{"formula": "Cu9 Pd2 Pt1", "sg": "I4/mmm, no. 139", "case": "I4/mmm atomic arrangement with 56% mixed pairs", "xc": "r2SCAN", "theoretical band gap [eV]": 0.00}
{"formula": "Al4 Cu2 Rh1", "sg": "Cmmm, no. 65", "case": "+2% equibiaxial strain in (001)", "xc": "optB86b-vdW", "density of states within about 0.2 eV of the Fermi level [states/eV per atom]": 0.244}
{"formula": "Cr1 O2 Sn1", "sg": "P63/mmc, no. 194", "case": "↑↑↓↓", "xc": "MS0", "largest spin moment on one atom [μB]": 2.864, "energy relative to the parallel start [meV per Cr atom]": 0.865}
{"formula": "As2 Br2 Mo1 W1", "sg": "P3m1, no. 156", "case": "+2% equibiaxial strain in (0001)", "xc": "evGW0@PBEsol", "theoretical band gap [eV]": 0.84}
{"formula": "Cr3 Sb2 V3", "sg": "R32, no. 155", "xc": "PBEsol", "volume [Å³/atom]": 13.8}
{"formula": "Sc4SeTe2", "sg": "R-3m", "xc": "r2SCAN", "formation energy [eV/atom]": -1.19}
{"formula": "Hg2 Mg1 Te3", "sg": "P-3m1, no. 164", "xc": "PBEsol+D3(BJ)", "density of states within about 0.2 eV of the Fermi level [states/eV per atom]": 0.515}
{"formula": "Co5 Ni3", "sg": "Cmmm, no. 65", "case": "+2.25% strain along the [100] axis, no transverse cell relaxation", "xc": "SCAN+rVV10", "density of states within about 0.2 eV of the Fermi level [states/eV per atom]": 0.803, "spin polarisation near the Fermi level [%]": -65.47, "largest spin moment on one atom [μB]": 2.013}